Within SevenNet-0 (machine-learned potential), Ga₃SeS (space group P2/m) (remark: doubtful: it relaxed to a cell whose proportions differ from the given one's by over 8%) is found to have a formation energy of -0.35 eV/atom.
VNbB₈ (space group C2/m) was studied in GAM, where its formation energy equals -0.13 eV/atom.
Within rev-vdW-DF2, ZnCuBa₂ (space group R3m) (remark: doubtful: it includes the strain energy of another functional's geometry) is found to have a formation energy of -0.15 eV/atom.
In₃Sc₆PN₂ (space group C2/m) was studied in LDA (remark: doubtful: it includes the strain energy of another functional's geometry), where its formation energy equals -1.29 eV/atom.
Within LDA, Hg₂Cd₂SSe₃ (space group P3m1) is found to have a formation energy of -0.39 eV/atom.
ZnLiNaS₂ (space group P3m1) was studied in SCAN+rVV10, where its formation energy equals -1.29 eV/atom.
Cd₂ZnMgS₃Se (space group Cm) was studied in r²SCAN, where its formation energy equals -1.04 eV/atom.
AlCu₂Ni (space group P4/mmm) was studied in r²SCAN, where its formation energy equals -0.29 eV/atom.
Within SCAN, Hf₄N (space group Pm-3m) is found to have a formation energy of -0.81 eV/atom.
NbCo2Cu (space group P4/mmm) was studied in HSE06 (remark: doubtful: a missing or small moment may come from starting with too little spin, or none), where its formation energy equals 0.29 eV/atom.
ordered TiS₁.₂₅Te₀.₇₅ (space group P3m1) was studied in optB88-vdW (remark: doubtful: it includes the strain energy of another functional's geometry), where its formation energy equals -1.19 eV/atom.
Within HSE06, Sr₅BaSO₃Te₂ (space group Cm) is found to have a formation energy of -2.25 eV/atom.